First-principles data

## B2 cobalt aluminide
EAM (force field) results
ΔE (vs. P213 phase): -178.4 meV per atom

## TaGe (space group P6₃/mmc, no. 194)
WC results
remark: doubtful: it includes the strain energy of another functional's geometry
ΔE (vs. P213 phase): 172.3 meV per atom

## PtTi (space group R3̄m, no. 166)
PET-OMAD-S (machine-learned potential) results
ΔE (vs. P213 phase): 231.2 meV per atom